First-principles data

We ran r²SCAN+rVV10 on Pb2CdZnBr8 (I-4) and found that its calculated density is 5.63 g/cm^3, its energy relative to competing phases is 35 meV per atom and its cohesive energy of the solid is 2.76 eV atom⁻¹.
We ran DFT (r2SCAN) on the (032) surface of Hf4 O16 Sb1 Zr3 (P1, no. 1) (remark: may be polar) and found that its specific surface energy is 1.2 J/m².
We ran r²SCAN+U on Al3 Cr1 O6 (P2₁/m, no. 11) and found that its bulk elastic modulus is 200 GPa.
We ran DFT (r2SCAN) on S1 Se8 (C2, no. 5) and found that its net spin moment is 0.0 Bohr magnetons per atom.